Computed values

Compound & Space group & Theory & Remark & E_mix (ref. Ba3SiO5 and Sr3SiO5, both I4/mcm) [meV per atom] \\
\hline
SrBa2SiO5 & I4/mcm & SG4 & doubtful: it includes the strain energy of another functional's geometry & 50.49 \\
Sr2BaSiO5 & Fmmm & r2SCAN+D3(BJ) & doubtful: the cell and its end members may not have kept one structure & 49.26 \\